Calculated properties

compound  case  functional  ground-state spin multiplicity
gaseous RhCp2⁺  cation of: bis(cyclopentadienyl)rhodium  ωB97M-V//ωB97X-D3(BJ)  1
gaseous CHF2O⁺  rearranged, cation of: difluoromethoxy radical  ωB97M-V//ωB97X-D3(BJ)  1
gaseous Co(acac)2  name: bis(acetylacetonato)cobalt  ωB97M-V//ωB97X-D3(BJ)  4
gaseous ReMe4⁻  anion of: tetramethylrhenium  ωB97M-V//ωB97X-D3(BJ)  1
gaseous Ta(NtBu)(NMe2)2⁺  cation of: (tert-butylimido)bis(dimethylamido)tantalum  ωB97M-V//ωB97X-D3(BJ)  1